Computed values

Within RPBE on rescaled r2SCAN geometries, P_i in hexagonal Ru in P6_3/mmc (p(PH3) = p(H2) = 1 bar, assuming no compound formation) (remark: not checked against measurements; the small cell strains the interstitial, raising its energy) is found to have a common logarithm of the equilibrium P-to-host atom ratio in solid solution at 100 °C of -43.0, a common logarithm of the equilibrium P-to-host atom ratio in solid solution at 400 °C of -23.8 and a common logarithm of the equilibrium P-to-host atom ratio in solid solution at 800 °C of -14.7.
SiH3Cl on the (321) surface of molybdenum was studied in optB88-vdW//rev-vdW-DF2 (remark: the same calculation in rev-vdW-DF2 missed its lab check on binding energies; some starts fell apart, so it may be short-lived), where its adsorption free energy in the harmonic approximation at 200 °C and 10 Pa equals -0.96 eV, its adsorption free energy in the harmonic approximation at 300 °C and 10 Pa equals -0.71 eV and its adsorption free energy in the harmonic approximation at 400 °C and 10 Pa equals -0.46 eV.
AlH3(NMe3) adsorbed on bare NiSi(010), in the setting Pnma, whose b is the shortest axis (coverage 0.89 per nm², intact) was studied in vdW-DF2 (remark: not checked against measurements; the slab relaxes otherwise than in r2SCAN+rVV10; the thin slab distorts; the surface is metastable, as it has a lower form; at best metastable, as a reacted form is lower in r2SCAN+rVV10), where its E_ad (negative values indicate attraction to the surface) equals -0.75 eV.
Within DFT (r2SCAN), Nb2B3 in Cmcm is found to have an a of 3.3084 Å, a length of lattice vector b of 19.4911 Å and a c of 3.1277 Å.